Calculated properties

Q: What does DFT (r2SCAN) give for the mercury aluminum selenide Hg3Al2Se6 [R3]?
A: The volume is 27.8 Å³/atom.

Q: What does DFT (r2SCAN) give for intermetallic MoZn7 [Fm-3m]?
A: The volume is 14.3 Å³/atom.

Task: estimate the DFT (r2SCAN) result for the hafnium indium boride Hf2InB [P6_3/mmc].
Answer: volume 19.0 Å³/atom

Q: What does DFT (r2SCAN) give for La3O3Se [C2/m]?
A: The volume is 21.4 Å³/atom.